Calculated properties

crystal & symmetry & method & formation energy [eV/atom] \\
\hline
Ca2PbZr3N4 & R-3m & DFT (r2SCAN) & -1.54 \\